DFT results

- bond scission in a free SiH<sub>2</sub>(NiPr<sub>2</sub>) molecule to form SiH<sub>2</sub> and NiPr<sub>2</sub>: CCSD(T)//ωB97X-D3(BJ) (remark: not checked against measurements) bond dissociation energy (BDE) at 0 K 2.90 eV
- the gas-phase dissociation RuO2(OH) → RuO2 + OH: r²SCAN-D4//ωB97X-D3(BJ) (remark: not checked against measurements) bond dissociation energy (BDE) at 0 K 3.78 eV
- gas-phase dissociation Ga(allyl)Me → Ga(allyl) + CH3: PBE0-D3(BJ)//ωB97X-D3(BJ) (remark: not checked against measurements) bond dissociation energy (BDE) at 0 K 1.19 eV
- the gas-phase dissociation Ta(NEt2) → Ta + NEt2: B2GP-PLYP-D3(BJ)//ωB97X-D3(BJ) (remark: not checked against measurements; spin-contaminated; an atom's spin-orbit lowering may be too small) bond dissociation energy (BDE) at 0 K 3.59 eV
- gas-phase SiH<sub>4</sub> fragmenting into SiH<sub>3</sub> and atomic hydrogen: CCSD(T)//ωB97X-D3(BJ) (remark: not checked against measurements) bond dissociation energy (BDE) at 0 K 3.89 eV
- gas-phase CH<sub>2</sub>FCF<sub>2</sub> fragmenting into C<sub>2</sub>HF<sub>3</sub> and atomic hydrogen, parent molecule: 1,1,2-trifluoroethyl radical: PBE0-D3(BJ)//ωB97X-D3(BJ) (remark: not checked against measurements) bond dissociation energy (BDE) at 0 K 1.88 eV
- gas-phase dissociation GeMe3(OtBu) → GeMe2(OtBu) + CH3: ωB97M-V//ωB97X-D3(BJ) (remark: not checked against measurements) bond dissociation energy (BDE) at 0 K 3.38 eV
- gas-phase ZrCl<sub>4</sub>(AsH<sub>3</sub>) fragmenting into ZrCl<sub>3</sub>(AsH<sub>3</sub>) and atomic chlorine: B2GP-PLYP-D3(BJ)//ωB97X-D3(BJ) (remark: not checked against measurements) bond dissociation energy (BDE) at 0 K 4.81 eV
- the gas-phase dissociation TeMe(NCO) → Te(NCO) + CH3: ωB97M-V//ωB97X-D3(BJ) (remark: not checked against measurements) bond dissociation energy (BDE) at 0 K 2.22 eV
- gas-phase dissociation GeMe3(dmae) → GeMe2(dmae) + CH3, dmae: 2-dimethylaminoethoxo: B2GP-PLYP-D3(BJ)//ωB97X-D3(BJ) (remark: not checked against measurements) bond dissociation energy (BDE) at 0 K 3.28 eV
- gas-phase dissociation Sn(CH2tBu)Cl3 → Sn(CH2tBu)Cl2 + Cl: PBE0-D3(BJ)//ωB97X-D3(BJ) (remark: not checked against measurements) bond dissociation energy (BDE) at 0 K 3.69 eV
- gas-phase SiHFI fragmenting into SiHF and atomic iodine: CCSD(T)//ωB97X-D3(BJ) (remark: not checked against measurements) bond dissociation energy (BDE) at 0 K 1.80 eV